FeNb2Ta3 (space group Cmmm, #65), FM spin arrangement; r2SCAN+rVV10 (remark: doubtful: it includes the strain energy of another functional's geometry); heat of formation: 0.06 eV atom⁻¹
HfZr2TiN2 (space group Amm2); DFT-HSE06 (remark: doubtful: it includes the strain energy of another functional's geometry); heat of formation: -1.35 eV atom⁻¹
Ag8Ni (space group I4/mmm); DFT (LDA) (remark: doubtful: it includes the strain energy of another functional's geometry); heat of formation: 0.08 eV atom⁻¹
Br6InTi (space group R-3, #148); DFT-PBEsol; heat of formation: -1.13 eV atom⁻¹
Au3BaCu2 (space group P6/mmm, #191); TM; heat of formation: -0.25 eV atom⁻¹
La4PTe3 (space group R-3m, #166); DFT-PBEsol; heat of formation: -1.63 eV atom⁻¹
Ga2Se2Te (space group P1, #1); DFT-r2SCAN; heat of formation: -0.59 eV atom⁻¹
BrC5F3OS (space group P2_1/c, #14); DFT (LDA) (remark: doubtful: it includes the strain energy of another functional's geometry); heat of formation: -0.66 eV atom⁻¹
CsLi3Ta4O12 (space group Im-3); DFT-r2SCAN; heat of formation: -2.81 eV atom⁻¹
Ta2Pt2AlIn (space group P-4m2); MS1; heat of formation: -0.62 eV atom⁻¹
O7Sc2Ti2 (space group Fd-3m, #227); DFT-PBEsol; heat of formation: -3.30 eV atom⁻¹
HfZrCo2B6 (space group C2/m); DFT-r2SCAN; heat of formation: -0.65 eV atom⁻¹
GaRu4Sc2Zn (space group P4/mmm, #123); PET-MAD-S 1.6 (machine-learned potential); heat of formation: -0.37 eV atom⁻¹
Mo2S2SeTe (space group P2_1/m, #11); PET-OMat-S (machine-learned potential) (remark: doubtful: it relaxed to a cell whose proportions differ from the given one's by over 8%); heat of formation: -0.62 eV atom⁻¹
C7H6N2O8 (space group C2); DFT-r2SCAN (remark: doubtful: it includes the strain energy of another functional's geometry); heat of formation: -0.49 eV atom⁻¹
CoRh5Sn4Zr4 (space group Pm, #6); DFT-PBEsol; heat of formation: -0.77 eV atom⁻¹